DFT results

With ωB97M-V//ωB97X-D3(BJ), we obtain for gaseous CCl (name: chloromethylidyne radical) a C 2p share of the orbital emptied by vertical ionization of 75 %, a Cl 3p share of the orbital emptied by vertical ionization of 20 %, a share of the orbital emptied by vertical ionization that lies outside the free atoms' occupied shells of 4 % and a root-mean-square radius of the orbital emptied by vertical ionization of 1.3 Å.